DFT results

Rh4VMg3 (R-3m) / SCAN / density of states within about 0.2 eV of the Fermi energy: 0.435 states/eV per atom
B19 TiPt (Pmma), +1.5% uniaxial strain along [001] / LAK / density of states within about 0.2 eV of the Fermi energy: 0.855 states/eV per atom / avg. Fermi velocity vF: 3.552 10⁵ m/s / E_strain: 2.860 meV/atom / uniaxial stress (+ tensile, − compressive): 3.863 GPa
CsCl-type InRh, -1% equibiaxial strain in (001) / HSE / density of states within about 0.2 eV of the Fermi energy: 0.320 states/eV per atom / avg. Fermi velocity vF: 6.600 10⁵ m/s / E_strain: -0.498 meV/atom / mean in-plane stress σ∥ (positive = tensile): 0.679 GPa
W3NiB4 (Cm) / GGA-PBEsol / density of states within about 0.2 eV of the Fermi energy: 0.388 states/eV per atom
HfTa (Fd-3m) / optB88-vdW / density of states within about 0.2 eV of the Fermi energy: 1.649 states/eV per atom / avg. Fermi velocity vF: 4.195 10⁵ m/s
Zn2Cu2CdSe5 (R3m) / r2SCAN+SOC / density of states within about 0.2 eV of the Fermi energy: 0.478 states/eV per atom
Ga4N2PAs (P3m1) / HSE / density of states within about 0.2 eV of the Fermi energy: 0.046 states/eV per atom
Ni2W (Immm), +1% equibiaxial strain in (001) / optB88-vdW / density of states within about 0.2 eV of the Fermi energy: 0.614 states/eV per atom / avg. Fermi velocity vF: 4.227 10⁵ m/s